Computed values

compound; space group; case; functional; remark; result
rhombohedral ScBiRu2O6; R3; neutral V(Ru) defect (site 1 of 2), supercell of 30 atoms; BEEF-vdW; doubtful: the average over energy may be far from the value at the Fermi level itself, and can even change the other way; density of states within about 0.4 eV of the Fermi level 0.679 states/eV per atom
rhombohedral K3Mn2O8; R-3m; neutral V(O) defect (2-fold site), supercell of 26 atoms; r2SCAN+rVV10; -; "density of states within about 0.4 eV of the Fermi level 0.387 states/eV per atom; spin polarisation near the Fermi level 98.03 %; net spin moment of the cell 4 μB; largest spin moment on one atom 1.819 μB"
tetragonal Ir3Si; I4/mcm; -; OFR2; -; density of states within about 0.4 eV of the Fermi level 0.591 states/eV per atom
cubic Ti3Sn; Pm-3m; Cd(Sn) defect, on 1 of 8 sublattice sites; BEEF-vdW; -; density of states within about 0.4 eV of the Fermi level 1.519 states/eV per atom
tetragonal Mg2RuPt9; P4/mmm; -; PBEsol; -; density of states within about 0.4 eV of the Fermi level 0.967 states/eV per atom
D03 Fe3Ga; Fm-3m; Ge(Ga) defect, on 1 of 8 sublattice sites; r2SCAN+rVV10; -; "density of states within about 0.4 eV of the Fermi level 0.751 states/eV per atom; spin polarisation near the Fermi level -54.62 %; net spin moment of the cell 60.19 μB; largest spin moment on one atom 2.669 μB"
orthorhombic ordered Sn0.2Ge0.8; Imma; -; PBEsol; -; density of states within about 0.4 eV of the Fermi level 0.079 states/eV per atom
tetragonal ordered CuSe0.5Te0.5; I-42d; -; r2SCAN; -; density of states within about 0.4 eV of the Fermi level 0.703 states/eV per atom
Cu14AlSn; Amm2; -; PBEsol; -; density of states within about 0.4 eV of the Fermi level 0.308 states/eV per atom
AgAu3Cu2Sn2; Pm; -; HSEsol; -; density of states within about 0.4 eV of the Fermi level 0.280 states/eV per atom
cubic NbNi2; Fd-3m; Hf(Nb) defect, on 1 of 8 sublattice sites; WC; -; "density of states within about 0.4 eV of the Fermi level 1.349 states/eV per atom; spin polarisation near the Fermi level 0.55 %; largest spin moment on one atom 0.142 μB"
monoclinic GeSi12C3; Cm; N(C) defect (site 1 of 3), on 1 of 6 sublattice sites; HISS+SOC; doubtful: the cells may differ in a second way, such as a distortion that only some of them made, so their differences needn't come from the stated change; density of states within about 0.4 eV of the Fermi level 0.055 states/eV per atom